Calculated properties

Hf3ZrO8 (space group No. 1) by vdW-DF -> hole eff. mass (directional harmonic avg.) 2.485 m_0
AgCuHgSiS4 (space group No. 82) by PET-MAD-S 1.6 (machine-learned potential) -> bulk modulus B0 67 GPa